{"compound": "Cs2CaCd2S4", "space_group": "C2/m", "system": "neutral Cu interstitial, 36-atom cell, from the pure elements", "method": "BEEF-vdW", "remark": "doubtful: it includes the strain energy of another functional's geometry", "formation energy [eV]": 2.07}
{"compound": "AuSc₄Se₃", "space_group": "#13", "system": "neutral interstitial hydrogen, 32-atom simulation cell, with respect to the elemental phases", "method": "r2SCAN+SOC", "remark": "doubtful: it includes the strain energy of another functional's geometry", "formation energy [eV]": 0.12}
{"compound": "InBi4Te7", "space_group": "P-3m1", "system": "neutral Bi vacancy (site 1 of 2), 36-atom cell, from the pure elements", "method": "SevenNet-l3i5 (machine-learned potential)", "remark": "doubtful: it includes the strain energy of another functional's geometry", "formation energy [eV]": 1.20}
{"compound": "Al₃CoRhIr", "space_group": "#25", "system": "neutral cobalt vacancy (site 1 of 2), 48-atom simulation cell, with respect to the elemental phases", "method": "PET-OMat-S (machine-learned potential)", "formation energy [eV]": 1.17}